When Ba2Pd6SiB (R-3m) is calculated with r2SCAN, the Pd–B nearest-neighbor distance is 2.17 Å, the Pd–Si nearest-neighbor distance is 2.52 Å and the Ba–Pd nearest-neighbor distance is 3.20 Å.
When Ag2MnFe2P3O12 (C2/c) is calculated with r²SCAN+U, the C11 is 202 GPa, the C12 is 78.9 GPa, the C13 is 107 GPa, the C22 is 187 GPa, the C23 is 97.9 GPa and the C33 is 225 GPa.
We ran r²SCAN+rVV10 on LiOH (P4/nmm) and found that its average Bader charge of Li is 0.89 e, its average Bader charge of O is -1.43 e and its average Bader charge of H is 0.55 e.
We ran r²SCAN+rVV10 on Gd-155 Moessbauer spectrometry of GdRb5O4 (Pmmn) and found that its δ(Gd) relative to the SmPd3 source is 0.34 mm/s, its nuclear quadrupole coupling constant of gadolinium is 4.36 mm/s, its V_zz(Gd) is 9.91 ×10²¹ V/m² and its electric field gradient asymmetry η at the gadolinium nucleus is 0.37.